{"formula": "LiScGeS4", "sg": "Pnma, #62", "case": "gap: G0W0, wavelength: 589, thickness: 500", "xc": "r2SCAN with independent particles and G0W0's gap", "spread of the absorption onset energy E_onset between polarisations [eV]": 0.12, "linear absorption coefficient at a wavelength of 589 nm [per μm]": 0.00, "photovoltaic efficiency limit for an absorber thickness of 500 nm [%]": 1.1, "ε_∞ (IPA)": 5.26, "Abbe number": 17.1}